Calculated properties

Task: estimate the r2SCAN+rVV10 result for V3Mn2Ru (P4/mmm).
Answer: magnetic moment 0.01 μB per atom

Q: What does r2SCAN+rVV10 give for ordered Mg0.75Cd0.25O (Pmn21)?
A: The magnetic moment is 0.00 μB per atom.

Task: estimate the HSE06 result for kesterite Cu2ZnSiTe4.
Answer: magnetic moment 0.00 μB per atom

Q: What does r2SCAN+rVV10 give for Mg2Si3O8 (C2/m)?
A: The magnetic moment is 0.00 μB per atom.

Q: What does r2SCAN+U give for V5O12 (vanadium oxide) (P21/c) (remark: the magnetic order is undecided)?
A: The magnetic moment is 0.06 μB per atom.

Task: estimate the r2SCAN result for ScCuGe (scandium copper germanide) (P-62m).
Answer: magnetic moment 0.00 μB per atom

Task: estimate the rev-vdW-DF2 result for fergusonite YNbO4 (C2/c).
Answer: magnetic moment 0.00 μB per atom

Q: What does r2SCAN give for Cu2MgSiSe3S (Cm)?
A: The magnetic moment is 0.00 μB per atom.

Q: What does r2SCAN give for the Gd-Rh-In compound GdRhIn2 (Cmcm)?
A: The magnetic moment is 1.86 μB per atom.

Q: What does r2SCAN+rVV10 give for Ta4MoC4 (tantalum molybdenum carbide) (I4/m)?
A: The magnetic moment is 0.00 μB per atom.

Task: estimate the r2SCAN result for ZrTi2N (zirconium titanium nitride) (Cmmm).
Answer: magnetic moment 0.00 μB per atom

Q: What does r2SCAN give for Ir2Ge3 (iridium germanide) (R-3c)?
A: The magnetic moment is 0.00 μB per atom.

Task: estimate the r2SCAN+rVV10 result for Sr3Bi2Te2S4 (R-3m).
Answer: magnetic moment 0.00 μB per atom

Q: What does r2SCAN give for the Ni-Cu compound Ni7Cu2 (I4/mmm) (remark: the magnetic order is undecided)?
A: The magnetic moment is 0.54 μB per atom.

Q: What does r2SCAN+rVV10 give for ordered ZnTe0.875S0.125 (F-43m)?
A: The magnetic moment is 0.00 μB per atom.

Task: estimate the r2SCAN+rVV10 result for Ba6SnO2 (barium tin oxide) (C2/m) (remark: the magnetic order is undecided).
Answer: magnetic moment 0.19 μB per atom